First-principles data

tetragonal Ba2MgZn3Si4 in P-4m2, K atom occupying a Ba lattice site (KBa), 1 out of 8 by r2SCAN meta-GGA → lattice constant a 4.433 Å, lattice constant c 10.81 Å, mean distance from the doped site to its 16 nearest neighbours 3.422 Å, change in volume per atom -0.581 %
hexagonal mercuric oxide, H atom occupying an O lattice site (HO), 3.7% H-doped by r2SCAN+D3(BJ) → lattice constant a 3.581 Å, lattice constant c 8.720 Å, mean distance from the doped site to its 2 nearest neighbours 1.773 Å, change in volume per atom -0.952 %
tetragonal AgHg2GaTe4 in I-42m by r2SCAN meta-GGA → lattice constant a 6.468 Å, lattice constant c 12.64 Å
IrGe4 in P3121, Be substituting for Ir, 1 in 6 by r2SCAN meta-GGA → lattice constant a 6.219 Å, lattice constant c 7.831 Å, mean distance from the doped site to its 8 nearest neighbours 2.565 Å, change in volume per atom -0.061 %
stannite Cu2ZnSiTe4, Rh atom occupying a Cu lattice site (RhCu), 1 out of 10 by r2SCAN meta-GGA → lattice constant a 5.973 Å, lattice constant c 11.94 Å, mean distance from the doped site to its 4 nearest neighbours 2.546 Å, change in volume per atom 0.152 %
monoclinic Y19ZrIn12 in C2 by r2SCAN meta-GGA → lattice constant a 13.63 Å, lattice constant b 12.23 Å, lattice constant c 12.01 Å
MnFePtNi5 in Pmmm by r2SCAN meta-GGA → lattice constant a 3.583 Å, lattice constant b 5.108 Å, lattice constant c 5.130 Å
PtSSe, atomically thin sheet by r2SCAN meta-GGA → lattice constant a 3.615 Å, lattice constant b 18.78 Å, height between the outermost atoms 2.840 Å
tetragonal ScHfIr2 in P4/mmm, Ag atom occupying an Ir lattice site (AgIr), 1 out of 16 by r2SCAN meta-GGA → lattice constant a 3.178 Å, lattice constant c 6.819 Å, mean distance from the doped site to its 14 nearest neighbours 3.033 Å, change in volume per atom 1.013 %
monoclinic Ga6PAs5 in Pm, Zn atom occupying a Ga lattice site (ZnGa) (site 3 of 6), 1 out of 12 by r2SCAN meta-GGA → lattice constant a 6.887 Å, lattice constant b 3.970 Å, lattice constant c 9.758 Å, mean distance from the doped site to its 4 nearest neighbours 2.409 Å, change in volume per atom -0.328 %
hexagonal YCuZn in P-62m by r2SCAN meta-GGA → lattice constant a 7.120 Å, lattice constant c 3.801 Å, density 6.502 g/cm³, mean distance to the nearest neighbour 2.708 Å, shortest distance between two atoms 2.562 Å
alpha-nickel molybdate in C2/m, Ta atom occupying a Ni lattice site (TaNi) (site 1 of 2), 1 out of 4 by r2SCAN meta-GGA → lattice constant a 9.629 Å, lattice constant b 8.707 Å, lattice constant c 7.825 Å, mean distance from the doped site to its 6 nearest neighbours 2.004 Å, change in volume per atom 2.413 %
Sc3Ni8In in R3m by r2SCAN meta-GGA → lattice constant a 4.836 Å, lattice constant c 23.76 Å
tetragonal Ti2CuH2 in I4/mmm, Au atom occupying a Cu lattice site (AuCu), 1 out of 5 by r2SCAN meta-GGA → lattice constant a 3.006 Å, lattice constant c 11.27 Å, mean distance from the doped site to its 20 nearest neighbours 2.954 Å, change in volume per atom 2.053 %
trigonal SrPt2B in P3_212, C atom occupying a B lattice site (CB), 1 out of 9 by r2SCAN meta-GGA → lattice constant a 5.634 Å, lattice constant c 7.573 Å, mean distance from the doped site to its 4 nearest neighbours 2.086 Å, change in volume per atom -0.354 %
tetragonal Pd5ZnP in P4/mmm, As atom occupying a P lattice site (AsP), 1 out of 4 by r2SCAN meta-GGA → lattice constant a 3.908 Å, lattice constant c 6.825 Å, mean distance from the doped site to its 8 nearest neighbours 2.465 Å, change in volume per atom 1.129 %
K2BaCd2Te4 in P-1 by r2SCAN meta-GGA → lattice constant a 4.689 Å, lattice constant b 9.020 Å, lattice constant c 9.354 Å
trigonal ordered CdSe0.125Te0.875 in P3m1, Bi atom occupying a Te lattice site (BiTe) (site 1 of 7), 1 out of 21 by r2SCAN meta-GGA → lattice constant a 4.590 Å, lattice constant c 30.27 Å, mean distance from the doped site to its 4 nearest neighbours 2.855 Å, change in volume per atom 0.233 %
cubic Sr2MoAlO6 in Fm-3m, Ta atom occupying a Mo lattice site (TaMo), 1 out of 4 by r2SCAN meta-GGA → lattice constant a 7.752 Å, mean distance from the doped site to its 6 nearest neighbours 1.981 Å, change in volume per atom 0.670 %
orthorhombic Fe5Pt4Ni in Pmmm by DFT (PBEsol) → lattice constant a 2.662 Å, lattice constant b 3.675 Å, lattice constant c 13.22 Å, density 14.36 g/cm³, mean distance to the nearest neighbour 2.563 Å, shortest distance between two atoms 2.408 Å
monoclinic La6SbBi5 in C2/m by DFT (PBEsol) → lattice constant a 8.007 Å, lattice constant b 13.86 Å, lattice constant c 8.006 Å, density 7.928 g/cm³, mean distance to the nearest neighbour 3.253 Å, β of the conventional cell 109.4 °
tetragonal Cs2AgAuCl6 in I4/mmm, I atom occupying a Cl lattice site (ICl) (next to 1 Au), 1 out of 18 by r2SCAN meta-GGA → lattice constant a 7.372 Å, lattice constant c 11.21 Å, change in volume per atom 2.919 %
NiAs-type aluminum phosphide, Ni atom occupying an Al lattice site (NiAl), 1 out of 18 by r2SCAN meta-GGA → lattice constant a 3.583 Å, lattice constant c 5.670 Å, mean distance from the doped site to its 6 nearest neighbours 2.458 Å, change in volume per atom -1.058 %
cubic ScTiMn4 in F-43m, Zr atom occupying a Sc lattice site (ZrSc), 1 out of 4 by r2SCAN meta-GGA (remark: doubtful) → lattice constant a 6.892 Å, mean distance from the doped site to its 16 nearest neighbours 2.901 Å, change in volume per atom 0.677 %
cubic HfCoNiGa in F-43m, Hg atom occupying a Ga lattice site (HgGa), 1 out of 8 by r2SCAN meta-GGA → lattice constant a 6.067 Å, mean distance from the doped site to its 8 nearest neighbours 2.701 Å, change in volume per atom 1.212 %
tetragonal FeNbGe2 in P4/nmm, vanadium atom occupying a Nb lattice site, 1 out of 8 by r2SCAN meta-GGA → lattice constant a 3.635 Å, lattice constant c 9.187 Å, mean distance from the doped site to its 12 nearest neighbours 2.836 Å, change in volume per atom -0.843 %
orthorhombic In6NPSb4 in Pmm2, Sn atom occupying a Sb lattice site (SnSb) (site 1 of 2), 1 out of 8 by r2SCAN meta-GGA → lattice constant a 4.274 Å, lattice constant b 13.27 Å, lattice constant c 6.214 Å, mean distance from the doped site to its 4 nearest neighbours 2.794 Å, change in volume per atom -0.343 %
hexagonal germanium carbide in P-6m2 by r2SCAN meta-GGA → lattice constant a 3.218 Å, lattice constant c 10.81 Å
CaAl2Si2-type BaMg2As2 by HSE06 hybrid DFT → lattice constant a 4.486 Å, lattice constant c 7.739 Å, density 4.134 g/cm³, mean distance to the nearest neighbour 2.833 Å, shortest distance between two atoms 2.706 Å
orthorhombic copper aluminate in Fddd, Ni atom occupying a Cu lattice site (NiCu), 1 out of 4 by DFT (PBEsol) → lattice constant a 8.067 Å, lattice constant b 8.067 Å, lattice constant c 8.097 Å, mean distance from the doped site to its 4 nearest neighbours 1.911 Å, change in volume per atom -0.092 %
monoclinic Sb2AsS2 in C2/m, Ag atom occupying a Sb lattice site (AgSb) (3-fold site), 1 out of 12 by r2SCAN+D3(BJ) → lattice constant a 10.96 Å, lattice constant b 3.906 Å, lattice constant c 12.46 Å, mean distance from the doped site to its 3 nearest neighbours 2.649 Å, change in volume per atom -1.327 %
PdAu in C2/m, Zn substituting for Au, 1 in 18 by r2SCAN meta-GGA → lattice constant a 9.399 Å, lattice constant b 2.859 Å, lattice constant c 4.869 Å, mean distance from the doped site to its 12 nearest neighbours 2.797 Å, change in volume per atom -0.664 %